| Formula | System | Method | Remark | Result |
|---|---|---|---|---|
| an O vacancy in amorphous Ga-Zn oxide (Ga:Zn = 1:2) | 156-atom sample no. 4 | DD-PBE0 + transition-state theory with r²SCAN prefactors | a learned potential made the glass; not checked against measurements; the highest saddle's energy is only estimated | log10 of the defect's diffusivity in cm²/s (charge +2, at 100 °C) -26.4; log10 of the defect's diffusivity in cm²/s (charge +2, at 200 °C) -20.8; log10 of the defect's diffusivity in cm²/s (charge +2, at 300 °C) -17.1; log10 of the defect's diffusivity in cm²/s (charge +2, at 400 °C) -14.6 |
| vacant O site in amorphous In–Ga–Zn oxide (In:Ga:Zn = 1:1:4) | number of atoms: 156, sample index: 6 | r²SCAN + transition-state theory | a learned potential made the glass; not checked against measurements; corrected for the glass's own relaxation | log10 of the defect's diffusivity in cm²/s (charge +2, at 100 °C) -21.7; log10 of the defect's diffusivity in cm²/s (charge +2, at 200 °C) -17.5; log10 of the defect's diffusivity in cm²/s (charge +2, at 300 °C) -14.8; log10 of the defect's diffusivity in cm²/s (charge +2, at 400 °C) -12.8 |
| amorphous indium gallium oxide (In:Ga = 1:5 in atomic ratio) with interstitial hydrogen | number of atoms: 180, sample index: 8 | r²SCAN + transition-state theory | a learned potential made the glass; the activation energy is too high, to judge by measurements | log10 of the defect's diffusivity in cm²/s (charge +1, at 100 °C) -18.6; log10 of the defect's diffusivity in cm²/s (charge +1, at 200 °C) -14.9; log10 of the defect's diffusivity in cm²/s (charge +1, at 300 °C) -12.4; log10 of the defect's diffusivity in cm²/s (charge +1, at 400 °C) -10.8 |
| interstitial H in amorphous In-Zn oxide (In:Zn = 5:1) | mean over samples | DD-PBE0 + transition-state theory with r²SCAN prefactors | a learned potential made the glass; the activation energy is too high, to judge by measurements | log10 of the defect's diffusivity in cm²/s (charge +1, at 100 °C) -17.4; log10 of the defect's diffusivity in cm²/s (charge +1, at 200 °C) -14.0; log10 of the defect's diffusivity in cm²/s (charge +1, at 300 °C) -11.9; log10 of the defect's diffusivity in cm²/s (charge +1, at 400 °C) -10.3 |
| O-site vacancy in 1:5 Ga:Zn amorphous oxide (cation atomic ratio) | number of atoms: 150, sample index: 6 | r²SCAN + transition-state theory | a learned potential made the glass; not checked against measurements; corrected for the glass's own relaxation | log10 of the defect's diffusivity in cm²/s (charge +2, at 100 °C) -18.2; log10 of the defect's diffusivity in cm²/s (charge +2, at 200 °C) -14.7; log10 of the defect's diffusivity in cm²/s (charge +2, at 300 °C) -12.4; log10 of the defect's diffusivity in cm²/s (charge +2, at 400 °C) -10.8 |
| H_i in amorphous InGaZnO<sub>4</sub> generated with a cooling rate of 270 K/ps | number of atoms: 168, sample index: 2 | DD-PBE0 + transition-state theory with r²SCAN prefactors | a learned potential made the glass; the activation energy is too high, to judge by measurements | log10 of the defect's diffusivity in cm²/s (charge +1, at 100 °C) -21.6; log10 of the defect's diffusivity in cm²/s (charge +1, at 200 °C) -17.2; log10 of the defect's diffusivity in cm²/s (charge +1, at 300 °C) -14.4; log10 of the defect's diffusivity in cm²/s (charge +1, at 400 °C) -12.4 |
| vacant O site in amorphous In–Ga–Zn oxide (In:Ga:Zn = 3:2:1) | number of atoms: 174, sample index: 2 | HISS + transition-state theory with r²SCAN prefactors | a learned potential made the glass; not checked against measurements; the highest saddle's energy is only estimated; corrected for the glass's own relaxation | log10 of the defect's diffusivity in cm²/s (charge +2, at 100 °C) -22.5; log10 of the defect's diffusivity in cm²/s (charge +2, at 200 °C) -17.7; log10 of the defect's diffusivity in cm²/s (charge +2, at 300 °C) -14.6; log10 of the defect's diffusivity in cm²/s (charge +2, at 400 °C) -12.4 |
| amorphous indium zinc oxide (In:Zn = 1:1 in atomic ratio) with interstitial hydrogen | number of atoms: 162, sample index: 7 | HSE06 (relaxed in HSE06) + transition-state theory with r²SCAN prefactors | a learned potential made the glass; the activation energy is too high, to judge by measurements | log10 of the defect's diffusivity in cm²/s (charge +1, at 100 °C) -17.0; log10 of the defect's diffusivity in cm²/s (charge +1, at 200 °C) -13.8; log10 of the defect's diffusivity in cm²/s (charge +1, at 300 °C) -11.6; log10 of the defect's diffusivity in cm²/s (charge +1, at 400 °C) -10.1 |
| vacant O site in amorphous In–Ga–Zn oxide (In:Ga:Zn = 2:1:1) | number of atoms: 171, sample index: 3 | HSE06 + transition-state theory with r²SCAN prefactors | a learned potential made the glass; not checked against measurements | log10 of the defect's diffusivity in cm²/s (charge +2, at 100 °C) -17.7; log10 of the defect's diffusivity in cm²/s (charge +2, at 200 °C) -14.0; log10 of the defect's diffusivity in cm²/s (charge +2, at 300 °C) -11.6; log10 of the defect's diffusivity in cm²/s (charge +2, at 400 °C) -9.9 |
| vacant O site in amorphous In–Ga–Zn oxide (In:Ga:Zn = 1:2:1) | number of atoms: 171, sample index: 6 | HISS + transition-state theory with r²SCAN prefactors | a learned potential made the glass; not checked against measurements | log10 of the defect's diffusivity in cm²/s (charge +2, at 100 °C) -21.9; log10 of the defect's diffusivity in cm²/s (charge +2, at 200 °C) -17.5; log10 of the defect's diffusivity in cm²/s (charge +2, at 300 °C) -14.6; log10 of the defect's diffusivity in cm²/s (charge +2, at 400 °C) -12.5 |
| a-Ga<sub>2</sub>O<sub>3</sub> with interstitial H | number of atoms: 180, sample index: 7 | DD-PBE0 + transition-state theory with r²SCAN prefactors | a learned potential made the glass; the activation energy is too high, to judge by measurements | log10 of the defect's diffusivity in cm²/s (at 100 °C, Fermi level at the conduction band minimum, with trapping at charge -1) -35.9; log10 of the defect's diffusivity in cm²/s (at 200 °C, Fermi level at the conduction band minimum, with trapping at charge -1) -28.6; log10 of the defect's diffusivity in cm²/s (at 300 °C, Fermi level at the conduction band minimum, with trapping at charge -1) -23.8; log10 of the defect's diffusivity in cm²/s (at 400 °C, Fermi level at the conduction band minimum, with trapping at charge -1) -20.3 |
| vacant O site in amorphous In–Ga–Zn oxide (In:Ga:Zn = 5:1:6) | number of atoms: 162, sample index: 5 | DD-PBE0 + transition-state theory with r²SCAN prefactors | a learned potential made the glass; not checked against measurements | log10 of the defect's diffusivity in cm²/s (charge +2, at 100 °C) -15.5; log10 of the defect's diffusivity in cm²/s (charge +2, at 200 °C) -12.4; log10 of the defect's diffusivity in cm²/s (charge +2, at 300 °C) -10.5; log10 of the defect's diffusivity in cm²/s (charge +2, at 400 °C) -9.1 |
| vacant O site in amorphous In–Ga–Zn oxide (In:Ga:Zn = 1:1:2) | number of atoms: 162, sample index: 3 | HSE06 (relaxed in HSE06) + transition-state theory with r²SCAN prefactors | a learned potential made the glass; not checked against measurements | log10 of the defect's diffusivity in cm²/s (at 100 °C, Fermi level at the conduction band minimum, with trapping at charge 0) -20.5; log10 of the defect's diffusivity in cm²/s (at 200 °C, Fermi level at the conduction band minimum, with trapping at charge 0) -16.1; log10 of the defect's diffusivity in cm²/s (at 300 °C, Fermi level at the conduction band minimum, with trapping at charge 0) -13.3; log10 of the defect's diffusivity in cm²/s (at 400 °C, Fermi level at the conduction band minimum, with trapping at charge 0) -11.4 |
| amorphous gallium zinc oxide (Ga:Zn = 5:1 in atomic ratio) with interstitial hydrogen | number of atoms: 174, sample index: 8 | HSE06 + transition-state theory with r²SCAN prefactors | a learned potential made the glass; the activation energy is too high, to judge by measurements | log10 of the defect's diffusivity in cm²/s (at 100 °C, Fermi level at the conduction band minimum, with trapping at charge -1) -18.7; log10 of the defect's diffusivity in cm²/s (at 200 °C, Fermi level at the conduction band minimum, with trapping at charge -1) -14.9; log10 of the defect's diffusivity in cm²/s (at 300 °C, Fermi level at the conduction band minimum, with trapping at charge -1) -12.4; log10 of the defect's diffusivity in cm²/s (at 400 °C, Fermi level at the conduction band minimum, with trapping at charge -1) -10.7 |
| oxygen vacancy in amorphous In<sub>2</sub>O<sub>3</sub> | number of atoms: 180, sample index: 3 | HSE06 + transition-state theory with r²SCAN prefactors | a learned potential made the glass; not checked against measurements | log10 of the defect's diffusivity in cm²/s (charge +2, at 100 °C) -17.3; log10 of the defect's diffusivity in cm²/s (charge +2, at 200 °C) -14.1; log10 of the defect's diffusivity in cm²/s (charge +2, at 300 °C) -12.0; log10 of the defect's diffusivity in cm²/s (charge +2, at 400 °C) -10.5 |
| interstitial H in amorphous In-Zn oxide (In:Zn = 1:3) | mean over samples | HISS + transition-state theory with r²SCAN prefactors | a learned potential made the glass; the activation energy is too high, to judge by measurements | log10 of the defect's diffusivity in cm²/s (charge +1, at 100 °C) -19.3; log10 of the defect's diffusivity in cm²/s (charge +1, at 200 °C) -15.4; log10 of the defect's diffusivity in cm²/s (charge +1, at 300 °C) -12.9; log10 of the defect's diffusivity in cm²/s (charge +1, at 400 °C) -11.2 |
| H interstitial in amorphous In-Ga-Zn-O (In:Ga:Zn = 1:3:6) | number of atoms: 154, sample index: 8 | DD-PBE0 + transition-state theory with r²SCAN prefactors | a learned potential made the glass; the activation energy is too high, to judge by measurements | log10 of the defect's diffusivity in cm²/s (charge +1, at 100 °C) -17.6; log10 of the defect's diffusivity in cm²/s (charge +1, at 200 °C) -14.0; log10 of the defect's diffusivity in cm²/s (charge +1, at 300 °C) -11.8; log10 of the defect's diffusivity in cm²/s (charge +1, at 400 °C) -10.2 |
| vacant O site in amorphous In–Ga–Zn oxide (In:Ga:Zn = 5:1:3) | number of atoms: 168, sample index: 6 | HSE06 + transition-state theory with r²SCAN prefactors | a learned potential made the glass; not checked against measurements | log10 of the defect's diffusivity in cm²/s (charge +2, at 100 °C) -17.4; log10 of the defect's diffusivity in cm²/s (charge +2, at 200 °C) -13.7; log10 of the defect's diffusivity in cm²/s (charge +2, at 300 °C) -11.3; log10 of the defect's diffusivity in cm²/s (charge +2, at 400 °C) -9.6 |
| O-site vacancy in 2:1 Ga:Zn amorphous oxide (cation atomic ratio) | number of atoms: 168, sample index: 5 | r²SCAN + transition-state theory | a learned potential made the glass; not checked against measurements; a lower path may be missing | log10 of the defect's diffusivity in cm²/s (at 100 °C, Fermi level at the conduction band minimum, with trapping at charge 0) -20.8; log10 of the defect's diffusivity in cm²/s (at 200 °C, Fermi level at the conduction band minimum, with trapping at charge 0) -17.1; log10 of the defect's diffusivity in cm²/s (at 300 °C, Fermi level at the conduction band minimum, with trapping at charge 0) -14.6; log10 of the defect's diffusivity in cm²/s (at 400 °C, Fermi level at the conduction band minimum, with trapping at charge 0) -12.9 |
| H interstitial in amorphous In-Ga-Zn-O (In:Ga:Zn = 4:1:1) | mean of the samples | DD-PBE0 + transition-state theory with r²SCAN prefactors | a learned potential made the glass; the activation energy is too high, to judge by measurements | log10 of the defect's diffusivity in cm²/s (charge +1, at 100 °C) -19.6; log10 of the defect's diffusivity in cm²/s (charge +1, at 200 °C) -15.8; log10 of the defect's diffusivity in cm²/s (charge +1, at 300 °C) -13.2; log10 of the defect's diffusivity in cm²/s (charge +1, at 400 °C) -11.4 |
| H interstitial in amorphous In-Ga-Zn-O (In:Ga:Zn = 2:1:2) | number of atoms: 161, sample index: 7 | DD-PBE0 + transition-state theory with r²SCAN prefactors | a learned potential made the glass; the activation energy is too high, to judge by measurements | log10 of the defect's diffusivity in cm²/s (charge +1, at 100 °C) -19.7; log10 of the defect's diffusivity in cm²/s (charge +1, at 200 °C) -15.7; log10 of the defect's diffusivity in cm²/s (charge +1, at 300 °C) -13.1; log10 of the defect's diffusivity in cm²/s (charge +1, at 400 °C) -11.2 |
| O-site vacancy in 1:2 In:Zn amorphous oxide (cation atomic ratio) | number of atoms: 156, sample index: 5 | HSE06 + transition-state theory with r²SCAN prefactors | a learned potential made the glass; not checked against measurements; the highest saddle's energy is only estimated | log10 of the defect's diffusivity in cm²/s (charge +2, at 100 °C) -15.6; log10 of the defect's diffusivity in cm²/s (charge +2, at 200 °C) -12.6; log10 of the defect's diffusivity in cm²/s (charge +2, at 300 °C) -10.7; log10 of the defect's diffusivity in cm²/s (charge +2, at 400 °C) -9.3 |
| interstitial H in amorphous In-Ga oxide (In:Ga = 1:1) | 180-atom sample no. 2 | HISS + transition-state theory with r²SCAN prefactors | a learned potential made the glass; the activation energy is too high, to judge by measurements | log10 of the defect's diffusivity in cm²/s (charge +1, at 100 °C) -19.6; log10 of the defect's diffusivity in cm²/s (charge +1, at 200 °C) -15.8; log10 of the defect's diffusivity in cm²/s (charge +1, at 300 °C) -13.2; log10 of the defect's diffusivity in cm²/s (charge +1, at 400 °C) -11.5 |
| an O vacancy in amorphous In-Ga-Zn oxide (In:Ga:Zn = 3:1:2) | 168-atom sample no. 5 | HSE06 (relaxed in HSE06) + transition-state theory with r²SCAN prefactors | a learned potential made the glass; not checked against measurements; the highest saddle's energy is only estimated | log10 of the defect's diffusivity in cm²/s (at 100 °C, Fermi level at the conduction band minimum, with trapping at charge 0) -16.5; log10 of the defect's diffusivity in cm²/s (at 200 °C, Fermi level at the conduction band minimum, with trapping at charge 0) -13.1; log10 of the defect's diffusivity in cm²/s (at 300 °C, Fermi level at the conduction band minimum, with trapping at charge 0) -10.9; log10 of the defect's diffusivity in cm²/s (at 400 °C, Fermi level at the conduction band minimum, with trapping at charge 0) -9.5 |